formula  space group  case  method  remark  result  lab value
N-phase NaNbO3  -  -  PBEsol  -  formation energy -2.6 eV atom⁻¹  NaNbO3 (orthorhombic, Pbcm): formation enthalpy -1287 kJ/mol (298 K)
Mo2ReS3Se3  Cm  -  r2SCAN+D3(BJ)  -  unit-cell edge length a 16.82 Å; b 3.292 Å; unit cell dimension c 6.546 Å; D_calc 6.794 g cm⁻³; mean nearest-neighbour distance 2.427 Å; β angle of the conventional unit cell 106.5 degrees  -
Pt2GeSi  -  (100) film, about 8 Å thick ({110} on the underlying tetragonal axes), with Ta for the outermost Ge  LDA  -  DOS within ~0.2 eV of E_F 0.466 states/eV per atom  -
In3Ga3S2Se4  Cm  atomically thin sheet, N = 2 layers  PBE+D3(BJ)  doubtful  E_vac − E_VBM 5.6 eV  -
AlGaP2  P-4m2  -  MS2  -  volume per atom 21 Å^3/atom  -
YRh2Ge2  I4/mmm  (100) surface plane, 8.2 Å thick film  PBEsol  -  DOS within ~0.2 eV of E_F 0.546 states/eV per atom  -
BaSnO2  P21/c  (010) surface plane, 16.4 Å thick film  HSE06@PBE  -  calculated band-gap energy 2.6 eV  -
Zr2NbC2N  P-3m1  (10-10) surface plane, 5.6 Å thick film  PET-OMAD-S (machine-learned potential)  -  specific surface energy 3.5 J/m^2  -
CsCl-type IrGa  Pm-3m  (110) surface, 8.7 Å film  HSEsol  -  calculated band-gap energy 0.0 eV  -
CrB  Cmcm  -  LDA  -  DOS within ~0.2 eV of E_F 0.671 states/eV per atom; Fermi-surface average of v_F 3.392 10⁵ m/s  -
CdI2-type FeI2  -  -  LDA  -  DOS within ~0.2 eV of E_F 1.263 states/eV per atom; Fermi-surface average of v_F 0.858 10⁵ m/s; spin polarization ratio near the Fermi energy -97.79 %; largest local spin magnetic moment μ_spin 3.243 μB  ordered moment 3.7 μB (CdI2 type, for Fe)
Ga5AlP6  Pm  -  PBE+D2  doubtful: it includes the strain energy of another functional's geometry  formation energy -0.5 eV atom⁻¹  -